Computed values

Compound  Symmetry  Case  Theory  Remark  Result
Mn substituting for Sc at the coincidence interface of Al3Sc(111) with Ti(0001)  -  substituting for Sc 1.3 Å from the interface plane, one solute atom per 0.87 nm², matched at 1:4 surface cells, rotated by 0°, Ti strained by -1.6% and -1.6%  r²SCAN  not checked against measurements; an idealized interface, with no sites tried inside the Ti  bulk-to-segregation-site energy difference for the solute, substitutional in bulk Al₃Sc as reference (negative = exothermic segregation) -0.91 eV
gaseous Ti(SiMe3)(OMe)2  -  name: dimethoxo(trimethylsilyl)titanium  ωB97M-V//ωB97X-D3(BJ)  not checked against measurements  EA_ad 0.75 eV
Ge–N bond scission by HCl(aq) in the GeF₃-NHGe(OH)₃ cluster model of an oxidized Ge nitride surface  -  1 M pre-complexed etchant, +3 explicit H2O, associative route  r2SCAN-D4/SMD//B3LYP-D4  this method missed its lab check  Gibbs free energy of the reactant complex relative to the separated reactants at 25 °C 14.8 kJ/mol; Gibbs free energy of the first intermediate (adduct) relative to the separated reactants at 25 °C -26.4 kJ/mol; TS2 free energy referenced to the free reactants (H-transfer step, T = 25 °C) -22.9 kJ/mol; Gibbs energy ΔG of the 2nd intermediate (addition complex) relative to the infinitely separated reactants at 25 °C -28.7 kJ/mol; Gibbs energy of the third activated complex (Ge-O bond forming) minus the summed Gibbs energies of the individual reactants at 25 °C -20.4 kJ/mol; Gibbs energy of the third reaction intermediate (adduct) minus the summed Gibbs energies of the individual reactants at 25 °C -73.5 kJ/mol
the gas-phase dissociative electron attachment e⁻ + Ta(OEt)2 → Ta(OEt) + OEt⁻  -  -  CCSD(T)//ωB97X-D3(BJ)  not checked against measurements; a ground state's spin is unsure; spin-contaminated  thermochemical threshold at 0 K 3.80 eV
transition state of the gas-phase silylation Ni(CH2CHCH2)Cp + SiHCl3 → Ni(SiCl3)Cp + CH3CHCH2  -  singlet pathway  ωB97X-D3(BJ)  -  r_H–C (forming bond) 1.69 Å; Mayer's bond order for the nascent hydrogen-carbon bond 0.22
Ta  Im-3m  Ti migration by the vacancy mechanism, path: the lowest for long-range travel, on Ta's site, paired with a vacancy of Ta  GGA-PBEsol  a rival form or path lies close; this method missed its lab check  diffusion barrier at -1.5% volume change under isotropic (hydrostatic) strain 0.740 eV; diffusion barrier at +1.5% volume change under isotropic (hydrostatic) strain 0.749 eV; minimum hopping barrier among orientations at ε_biaxial = -2% in the (110) plane 0.658 eV; minimum hopping barrier among orientations at ε_biaxial = +2% in the (110) plane 0.649 eV; minimum hopping barrier among orientations at ε = -1% under uniaxial stress σ ∥ [100] 0.740 eV; minimum hopping barrier among orientations at ε = +1% under uniaxial stress σ ∥ [100] 0.741 eV
unsupported (001) nanosheet of 6 cation layers taken from the θ polymorph of Al₂O₃ (C2/m)  -  planes indexed in a 11.8 × 2.9 × 5.6 Å lattice, (2×1) surface mesh, loading of 5 H₂O/34 Å² on each face  PBEsol on r2SCAN+rVV10 geometries  the same calculation in r2SCAN+rVV10 missed its lab check  total-energy change on adsorption per H₂O added to the pristine slab (negative if stabilizing) -1.345 eV
surface-bound RhO(hfacac) on Rh(100)  -  hfac: hexafluoroacetylacetonate  RPBE//rev-vdW-DF2  the same calculation in rev-vdW-DF2 missed its lab check  formation energy E_f with respect to solid rhodium and gaseous H₂O, CH₄, HF and H₂ 12.70 eV
monoclinic HfO2  P21/c  La on Hf's site next to W on Hf's site, charge +2, spin 1/2, about C1 symmetry, nucleus: Hf with 7 O at 2.01 to 2.56 Å, 2.56 Å from the atom with the most spin  r2SCAN on HSE06 geometries  -  local spin population from Voronoi analysis -0.012 electrons
NbB₂  P6/mmm, #191  migration of the Sn interstitial  r²SCAN  -  magnetic moment of the tin atom in the minimum-energy configuration 0 Bohr magnetons; defect-induced volume change upon relaxation, lowest-energy state 31.1 Å³; closest Sn-B contact in the lowest-energy structure 2.10 Å; closest Sn-Nb contact in the lowest-energy structure 2.65 Å
amorphous multicomponent oxide with In, Ga and Zn cations in a mole ratio of 4:1:1  -  H atom (of a hydroxyl; nearest O at 0.988 and 1.83 Å; its O has In at 2.16 Å (which has 6 O), In at 2.23 Å (5 O), In at 2.51 Å (6 O)) at interstitial H (charge +1; as a hydroxyl; nearest metals Ga at 2.6 Å, In at 2.6 Å, In at 2.8 Å, In at 3.0 Å and In at 3.3 Å)  r²SCAN  such values missed their lab check, which had only other elements; a learned potential made the glass; the structure isn't a minimum in HSE06; includes a lasting rearrangement of the glass  ²H QCC (C_Q) 0.226 MHz; EFG tensor asymmetry 0.07
MgO  -  V_Mg-N_O pair, charge +1, spin 1, about Cs symmetry, nucleus: O with 6 Mg at 2.09 to 2.18 Å, 2.81 Å from the atom with the most spin, mean of 2 alike  r2SCAN on HSE06 geometries  -  quadrupolar coupling constant χ of oxygen-17 0.58 MHz; local spin population from Voronoi analysis 0.019 electrons
rutile TiO₂  -  Co_Ti defect, charge +2, spin 3/2, about Cs symmetry, nucleus: O with 3 Ti at 1.87 to 2.14 Å, 2.72 Å from the atom with the most spin  HSE  a lower, rearranged state exists  isotropic hyperfine interaction with the oxygen-17 nucleus -3.64 MHz; anisotropic ¹⁷O hyperfine coupling constant b (A∥ = a + 2b) 1.62 MHz; quadrupolar coupling constant χ of oxygen-17 -1.96 MHz; asymmetry parameter of the electric-field-gradient (EFG) tensor 0.67; local spin population from Voronoi analysis 0.051 electrons; integrated s spin density inside the atomic PAW sphere 0.002 electrons
amorphous Ga-Zn mixed oxide with a molar Ga-to-Zn ratio of 1:5  -  Zn atom (bonded to 5 O; to 4 O without the defect; 3.35 Å from the defect) at an O vacancy (charge +2; the missing O was bonded to 4 Zn; nearest metals Zn at 1.6 Å, Zn at 1.9 Å, Zn at 2.2 Å, Zn at 2.5 Å and Zn at 3.1 Å)  HSE06 on r2SCAN geometries  such values missed their lab check; a learned potential made the glass; includes a lasting rearrangement of the glass; the sign means little, as η is near 1  QCC C_Q for Zn-67 20.0 MHz
beta-Ga2O3  C2/m  Li on Ga's site next to Si on Ga's site, charge -1, on the Ga site with 4 O at 1.84 to 1.87 Å and the Ga site with 6 O at 1.94 to 2.07 Å, atom: Si with 4 O at 1.61 to 1.68 Å, part of the defect  HSE06 ΔSCF on r2SCAN geometries  such values missed their lab check; the frozen core may make Si's shifts 10 to 20% too large  Si 2p core-level binding energy shift relative to substitutional Si on the Ga site in charge state +1 -0.84 eV
amorphous InGaZnO4 with 6.9 OH per nm²  -  band of the antisymmetric C-H stretch of CH2 bonded to C and N (2 modes per cell) at the reacting site before the step O-H* + O-SiH2(NEt2)* → (O)2SiH2* + HNEt2 (earlier: SiH2(NEt2)2 binds at O-H and loses NEt2 as HNEt2), 1.2 nm² cell  rev-vdW-DF2  not checked against measurements; one small patch, and a learned potential made the glass  per-cell infrared absorption intensity for light polarized normal to the surface 1.1 km/mol
product-side complex on the gas-phase ligand-exchange pathway from WO(CH₃)₂F₂ + Al(CH₃)₃ to WO(CH₃)₃F + Al(CH₃)₂F  -  S = 0  ωB97M-V//ωB97X-D3(BJ) (ωB97X-V for some structures)  not checked against measurements  enthalpy relative to the separated reactants at 298 K -172.8 kJ/mol
β-Si₃N₄(101̄0) covered with NH₂ (4.5 nm⁻²) and NH (4.5 nm⁻²)  -  band of the scissor of NH2 bonded to Si (4 modes per cell) at the reacting site before the step N-H* + Hf(NMe2)4 → N-Hf(NMe2)3* + HNMe2, cell area 1.3 nm²  GGA-PBEsol  not checked against measurements  per-cell infrared absorption intensity for light polarized normal to the surface 71 km/mol
the aqueous cleavage of the Zr-O bond of ZrF3-OSi(OH)3 (a cluster model of a silicate of Zr) by water  -  3 further explicit waters, in pure water, hydrolysis  LC-ωPBE-D3(BJ)/SMD//B3LYP-D4  this method missed its lab check; the change with temperature is unreliable; the metal has fewer neighbors than in many solids, so may react far more easily than its film; the metal may hold too few waters; ωB97M-V's barriers on metals are below measured ones; forms with a further bridge, which can be much lower, were left out  log10 k (Eyring, per bond, k in s⁻¹, 80 °C, pure water) 4.4; log10 k (Eyring, per bond, k in s⁻¹, 160 °C, pure water) 5.9
the gas-phase oxidative addition Ir(hfac)(CO)2 + CH4 → IrH(hfac)(CH3)(CO)2  -  hfac: hexafluoroacetylacetonate  transition-state theory with Eckart tunneling on PW6B95-D3(BJ)//ωB97X-D3(BJ)  the same calculation in ωB97M-V missed its lab check on rates; may be far slower at low pressure  log10 k at 100 °C (high-pressure limit, k in cm³ molecule⁻¹ s⁻¹) -34.7; log10 k at 200 °C (high-pressure limit, k in cm³ molecule⁻¹ s⁻¹) -30.0; log10 k at 300 °C (high-pressure limit, k in cm³ molecule⁻¹ s⁻¹) -26.8; log10 k at 400 °C (high-pressure limit, k in cm³ molecule⁻¹ s⁻¹) -24.6
amorphous multicomponent oxide with In, Ga and Zn cations in a mole ratio of 2:1:2  -  O atom (bonded to 2 In and 2 Zn; 2.80 Å from the defect) at an O vacancy with one H 3.5 Å away (charge -1; as H on metal; the missing O was bonded to 2 In and 1 Zn; the metals nearest to the vacant site are In at 1.6 Å, Zn at 1.7 Å, Zn at 1.8 Å, In at 3.6 Å and Zn at 4.0 Å)  HSE06 on r2SCAN geometries  such values missed their lab check; a learned potential made the glass; metals trap two of the electrons, and in HSE06 such forms are almost never as stable as charge +1  nuclear quadrupole coupling constant C_Q of ¹⁷O -1.46 MHz
bare tetragonal SrTiO3(001), TiO2-ended  -  ordered monolayer of the phosphonic acid C6H7O3P (R-PO(OH)2 → RPO3H* + H*, R = phenyl, H* on a surface anion), surface density 4.95 molecules per nm², 3 in each cell  rev-vdW-DF2  not checked against measurements; not every molecule is bonded to the surface; protons moved, so the layer isn't quite the equation's product  energy change per molecule on reaction of the gas with the uncoated surface (negative if energy is released) -2.65 eV; ΔE_rxn per unit area (vs uncoated surface + gas, negative if exothermic) -13.1 eV/nm²
amorphous Ga-Zn oxide (Ga:Zn = 5:1)  -  Ga atom (bonded to 4 O; 3.94 Å from the defect) at an O vacancy (charge +2; the missing O was bonded to 3 Ga; nearest metals Ga at 1.6 Å, Ga at 2.2 Å, Ga at 2.6 Å, Ga at 3.3 Å and Ga at 3.4 Å)  HSE06 on r2SCAN geometries  such values missed their lab check; a learned potential made the glass; includes a lasting rearrangement of the glass  ⁷¹Ga QCC (C_Q) 12.3 MHz
shorted metal-ferroelectric-metal structure of Pca2_1 HfO₂(001) with W(110) as top and bottom electrodes  -  8 cation planes thick, bcc W strained to fit the film, abrupt single-domain model, polarization counted from cubic fluorite, with 1/2 O added and 1/2 H added for each outermost cation at its top interface, at the top electrode  r2SCAN+rVV10  this method missed its lab check; includes any change in the interface's bonding  electron barrier with polarization pointing away from the electrode minus that with it pointing toward the electrode -0.01 eV; effective screening length -0.001 Å
GaP  -  V_P-Cd_Ga pair, q = 0  r²SCAN  -  Bader charge of one P atom 4.5 Å from the defect center -0.79 e
rock-salt AlN doped with 8.33 at.% Y (cation basis)  -  fully relaxed, single Al₄₄Y₄N₄₈ SQS  GGA-PBEsol  the same calculation in r2SCAN+rVV10 missed its lab check  energy difference from the wurtzite phase, E − E_wurtzite 213.2 meV per formula unit
CoSi₂  Fm3̄m, #225  fluorite structure, (111)[11̄0] shear, other stress components relaxed  r²SCAN  not checked against measurements; in r2SCAN an instability sets in before the peak  engineering shear strain at peak shear stress 36.8 %
the aqueous cleavage of the Si-N bond of SiF3-NHSiH3 (a cluster model of silicon nitride) by OH⁻  -  6 further explicit waters, etchant at 1 mol/L, associative path  ωB97M-V/C-PCM//B3LYP-D4  this method missed its lab check  Gibbs energy of the third reaction intermediate (adduct) minus the summed Gibbs energies of the individual reactants at 25 °C -75.6 kJ/mol; relative Gibbs energy of TS4 (Si-N bond breaking, 25 °C, separated reactants set to zero) -65.9 kJ/mol; relative Gibbs energy of the post-reaction complex (25 °C, separated reactants as zero) -98.3 kJ/mol
monoclinic ZrO₂  P2₁/c, #14  Y_Zr-Y_Zr pair, charge -1, spin 1/2, about C1 symmetry, nucleus: Y with 7 O at 2.18 to 2.32 Å, part of the defect, 2.27 Å from the atom with the most spin  r2SCAN on HSE06 geometries  this charge is never the stable one  local spin population from Voronoi analysis -0.006 electrons
Mo_Al near the a-Al₂O₃/monolayer MoS₂ interface  -  within a-Al₂O₃, 2.3 Å beyond interface 1, first shell of 4 O  HSE06+D3(BJ)  one site in one model  M_tot (spin) for charge state +1 2 Bohr magnetons; minimum bond length at the Mo atom (Mo–O bond), charge state +1 1.859 Å; net atomic charge on the Mo atom from IAO population analysis, charge state +1 1.65 e; highest Hirshfeld atomic spin density, on Mo, q = +1 1.59 Bohr magnetons
Al vacancy in the interfacial region of pseudomorphic Al₀.₅Ga₀.₅N on GaN(0001)  -  6.0 Å into the Al₀.₅Ga₀.₅N from interface 2, the N-face (0001̄) of GaN against Al₀.₅Ga₀.₅N, site bonded to 4 N  HSE  one site in one model; this method missed its lab check  a_iso (14N, atom with the most spin, q = -1) 17.2 MHz
ZnS:Ca (33.3 cat%), layered hexagonal structure with the layers fixed flat  -  fully relaxed, single Zn₃₂Ca₁₆S₄₈ SQS  GGA-PBEsol  not checked against measurements  energy difference from the wurtzite phase, E − E_wurtzite 143.8 meV per formula unit